DFT results

crystal & system & functional & remark & result \\
\hline
pristine surface of amorphous InGaZnO4 & surface Zn atom (bonded to 4 O; 1.6 Å below the adsorbate-free surface's top heavy atom) beside the adsorbed product of the step Ta(NMe2)5 → Ta(NMe2)4* + NMe2*, adsorption density 0.86 nm⁻² & PBEsol ΔSCF on r2SCAN+rVV10 geometries & its lab check passed, but had no case like this; one small patch, and a learned potential made the glass; its calibration, in a metal, may not carry over; the product may have lower forms & BE(Zn 2p3/2) relative to E_vac of the surface prior to adsorption (single-line experimental calibration) 1026.93 eV \\
unfunctionalized (10-10) face of ZnO in the wurtzite structure & surface Zn atom (bonded to 3 O, and to Cl of the adsorbate; level with the adsorbate-free surface's top heavy atom; one of 2 alike) beside the adsorbed product of the step MoO2Cl2 → MoO2Cl* + Cl*, adsorption density 0.75 nm⁻² & PBEsol ΔSCF on r2SCAN+rVV10 geometries & its lab check passed, but had no case like this; its calibration, in a metal, may not carry over; the product may have lower forms & BE(Zn 2p3/2) relative to E_vac of the surface prior to adsorption (single-line experimental calibration) 1026.84 eV \\
bare Ru(0001) & Zn atom (in CH3Zn; bonded to C, and to 3 Ru of the surface) of reacted ZnMe2 (split into CH3Zn (on Ru) and CH3 (on Ru)), coverage 0.99 per nm² & PBEsol ΔSCF on r2SCAN+rVV10 geometries & its lab check passed, but had no case like this; its calibration, in a metal, may not carry over; other products may be lower & zinc 2p3/2 electron binding energy below the Fermi level after calibration against a single experimental peak 1020.86 eV \\